First-principles data

| Crystal | System | Method | Remark | ΔE_rxn per atom removed (overall reaction) [eV] |
|---|---|---|---|---|
| HfF₄(100) | reaction Hf* + 4 F* + 4 HNMe2(g) → Hf vacancy + Hf(NMe2)4(g) + 4 HF(g) at a top Hf atom (originally bonded to 6 F), in-plane supercell area: 1.52 nm2 | ωB97M-V//r2SCAN+rVV10 | r2SCAN+rVV10 missed its lab check on which materials etch | 8.40 |
| a-HfO₂ with an areal fluorine density of 6.7×10¹⁴ cm⁻² | reaction Hf* + 4 F* + 3 Ga(NMe2)3(g) → Hf vacancy + HfF(NMe2)3(g) + 3 GaF(NMe2)2(g) at a top Hf atom (originally bonded to 5 F and 1 O), in-plane supercell area: 1.19 nm2 | HSE06-D3(BJ)//r2SCAN+rVV10 | r2SCAN+rVV10 missed its lab check on which materials etch; one patch of a glass that a learned potential made; the surface is metastable, as it has a lower form | 5.20 |
| ZnF₂(110) with one added ZnF₂ unit | reaction Zn* + 2 F* + 2 Sn(acac)2(g) → Zn(acac)2(g) + 2 SnF(acac)(g) at the added Zn atom (originally bonded to 5 F), in-plane supercell area: 1.65 nm2 | RPBE//r2SCAN+rVV10 | r2SCAN+rVV10 missed its lab check on which materials etch | -0.94 |
| HfF4(100) | reaction Hf* + 4 F* + CF3COOH(g) → Hf vacancy + HfF3(CF3COO)(g) + HF(g) at a top Hf atom (originally bonded to 6 F), 1.52 nm² cell | RPBE//r2SCAN+rVV10 | r2SCAN+rVV10 missed its lab check on which materials etch | 1.25 |